First-principles data

Formula & Space group & Method & Volume [Å³ per atom] \\
\hline
BaCuInSn & R3m & PBEsol & 27.8 \\
Hg₂SeTe & P3m1 & Stillinger-Weber (force field) & 30.8 \\
CaO₆Sb₂Ti & R3 & r²SCAN & 15.2 \\
GeBi2SeTe3 & R3m & rVV10 & 32.6 \\